Simulation summary

[r2SCAN+rVV10] amorphous Ta₂O₅ with 4.7 OH/nm², inhibitor layer of acetic acid (bound by AcOH + OH* → C2H3O2* + H2O), supercell area of 1.27 nm² (remark: this method missed its lab check on layers' densities and losses; one patch of a glass that a learned potential made; the slab has a lower form): areal density at saturation (limit: no sites left, or further molecules bound more than 0.9 eV less strongly than the first) = 3.9 molecules per nm²
[DD-PBE0] F_i defect in amorphous In-Ga-Zn oxide, cation ratio In:Ga:Zn = 1:4:1, EF at the CBM, referenced to ½F₂ (remark: a learned potential made the glass; not checked against measurements): standard deviation of the defect formation energy across sites (q = -1) = 0.33 eV
[LAK on r2SCAN geometries] β-Ga₂O₃:W (C2/m) with [W] = 1.6×10²¹ cm⁻³ (4.17% of the Ga sites), neutral dopant in a periodic supercell, site coordinated by 6 O, undoped r2SCAN lattice parameters, Cs site symmetry, without SOC (remark: not checked against measurements; dopant states pin the Fermi level, so the carrier count is an estimate): calculated mean energy of the majority-spin W d level in the gap (above the valence band edge) = 3.03 eV, calculated bottom of the majority-spin W d level in the gap (above the valence band edge) = 2.98 eV, calculated top of the majority-spin W d level in the gap (above the valence band edge) = 3.07 eV, filling of the majority-spin W d level in the gap = 100 %, share on W of the majority-spin W d level in the gap = 80 %
[LAK on r2SCAN geometries] am-InGaZnO₄, Ga atom (neighbours O at 1.81, 1.81 and 1.84 Å; nearest metal Ga at 2.99 Å; 1.78 Å from the defect) at an O vacancy (charge +1; the missing O was bonded to 2 Ga and 1 Zn; nearest metals Ga at 1.7 Å, Ga at 1.8 Å, Zn at 2.0 Å, In at 3.7 Å and Zn at 3.8 Å) (remark: not checked against measurements; a learned potential made the glass; the isotropic part lacks core polarization; this form is never the stable one in HSE06): ⁶⁹Ga isotropic hyperfine coupling constant = 739 MHz, principal hyperfine parameter Aii(⁶⁹Ga), smallest by absolute value = 696 MHz, principal value of A(⁶⁹Ga) with the second-largest magnitude = 698 MHz, principal value of A(⁶⁹Ga) with the largest magnitude = 822 MHz
[r2SCAN+rVV10] parallel-stacked CdBr₂ (top)/InSe (bottom) bilayer in the AbbA BcA configuration, stacking notation starts at the bottom, capitals mark anions, common in-plane lattice imposed on the layers (remark: not checked against measurements): van der Waals gap (distance between facing atomic planes) = 3.187 angstrom, out-of-plane potential difference (top minus bottom, in vacuum) = 73.4 mV, rigid-layer shear mode frequency = 12.6 cm⁻¹, rigid-layer LBM frequency = 24.6 cm⁻¹, electron transfer from the bottom layer to the top layer = -1.67 ×10¹² cm⁻²
[transition-state theory with Eckart tunneling on CCSD(T)//ωB97X-D3(BJ)] gas-phase ligand exchange between MoO₂Br₂ and BCl₃ to form MoO₂BrCl and BBrCl₂ (remark: not checked against measurements; its basis overbinds saddles with such heavy atoms, so the barrier is probably too low): log10 rate constant (cm3 molecule-1 s-1, 100 °C, high-P limit) = -21.5, log10 rate constant (cm3 molecule-1 s-1, 200 °C, high-P limit) = -20.1, log10 rate constant (cm3 molecule-1 s-1, 300 °C, high-P limit) = -19.2, log10 rate constant (cm3 molecule-1 s-1, 400 °C, high-P limit) = -18.5
[r2SCAN+rVV10] Ru(0001) with 1.0×10¹⁴ cm⁻² F adsorbed on the terrace, etch step *RuO2 + *F → RuO2F(g) (the Ru is an adatom, and takes F from the terrace), cell area 1.01 nm² (remark: not checked against measurements; a higher saddle may lie on the way; the open-shell product is less sure): overall barrier including desorption (largest rise from any state to a later one) = 5.08 eV
[r2SCAN+rVV10] (101̄4) surface of NiCl₂, reaction Ni* + Cl* + C2H6(g) → Ni(C2H5)* + HCl(g) at a top Ni atom (originally bonded to 5 Cl), cell area 1.44 nm² (remark: not checked against measurements; another spin state is close in energy): reaction energy of ligand uptake = 2.47 eV
[ωB97M-V//PBE0-D3(BJ)] gas-phase reaction SiH3I → SiHI + H2 (remark: not checked against measurements): ΔH_298K of reaction = 184.9 kJ mol⁻¹
[ωB97M(2)//PBE0-D3(BJ)] gas-phase reaction B(OH)3 → B(OH)2 + OH (remark: not checked against measurements): reaction enthalpy for bond cleavage at 298 K = 615.5 kJ mol⁻¹
[r2SCAN+rVV10] hydrogen-covered Si(001)-(2×1) surface, apart from the reaction site, with one arsenic atom in the nearest equivalent top-layer site that has no bond to the reaction site, reaction Cl* + H* → HCl(g) (recombinative desorption) at neighbouring atoms of two dimers in one row (Si-Cl and Si-H), H-free As, 2.36 nm² cell: d(Cl–H) at the TS (bond formed) = 1.35 angstrom, TS bond length of the Si–H bond that is cleaved = 2.20 angstrom, TS bond length of the Si–Cl bond that is cleaved = 3.33 angstrom, lower bound on the imaginary mode frequency at the first-order saddle point = 137 cm⁻¹
[transition-state theory on RPBE with r2SCAN+rVV10's prefactor] Ir/Mo(110), single adatom at a close-packed step (remark: the same calculation in r2SCAN+rVV10 missed its lab check on barriers): ledge-diffusion hop rate per path along the step bottom at 25 °C = 170 s⁻¹, ledge-diffusion hop rate per path along the step bottom at 100 °C = 18000 s⁻¹, ledge-diffusion hop rate per path along the step bottom at 250 °C = 3.6e+06 s⁻¹, ledge-diffusion hop rate per path along the step bottom at 400 °C = 6.8e+07 s⁻¹
[r2SCAN+rVV10//rev-vdW-DF2] reaction Ru(acac)2(CO)2(g) + 3/2 [Al(N(CH3)2)3]2(g) → RuAl(s) + 2 Al(N(CH3)2)2(acac)(g) + 5 CH3NCH2(g) + 2 CO(g) + 5/2 H2(g), acac: acetylacetonate (remark: this method missed its lab check, putting depositions too far uphill): reaction energy from total electronic energies = 7.78 eV, free energy change of the reaction at 200 °C, 1 bar of each gas = -0.21 eV, free energy change of the reaction at 300 °C, 1 bar of each gas = -1.64 eV, free energy change of the reaction at 400 °C, 1 bar of each gas = -3.07 eV
[HSE06-D3//r2SCAN+rVV10] AlMe2(OiPr) adsorbed on Si(100)-(2×1), with one H on each dimer atom, molecular adsorption, coverage 0.85 nm⁻² (remark: not checked against measurements; counts from the monomer, though the vapour can be largely dimers; at best metastable, as a reacted form is lower in r2SCAN+rVV10): electronic adsorption energy ΔE_ads, exothermic negative = -0.69 eV
[DFT-r2SCAN] amorphous oxide of Ga and Zn in the atomic ratio 2:1, Ga atom (bonded to 4 O; 2.39 Å from the defect) at an O vacancy (charge +2; the missing O was bonded to 3 Ga; nearest metals Ga at 2.4 Å, Ga at 2.5 Å, Ga at 2.6 Å, Ga at 2.8 Å and Zn at 3.0 Å) (remark: such values missed their lab check; a learned potential made the glass; includes a lasting rearrangement of the glass): nuclear quadrupole coupling constant C_Q of ⁷¹Ga = -18.3 MHz, EFG asymmetry parameter η = 0.27
[PW6B95-D3(BJ)//ωB97X-D3(BJ)] the gas-phase insertion MoO2Br2 + SiCl2 → MoO2(SiBrCl2)Br (remark: the same calculation in ωB97M-V missed its lab check on transition metals' reaction enthalpies; a species has a lower, rearranged form): 298 K reaction enthalpy = -106.9 kJ mol⁻¹